cubic CTaTi in #216 / DFT-r2SCAN / magnetic moment: 0.00 μB per atom
hexagonal LaPd$_{3}$Pt$_{2}$ in #191 / DFT-r2SCAN / density: 12.64 g/cm³ / cohesive energy: 5.26 eV/atom / states at Fermi level: 0.788 per eV per atom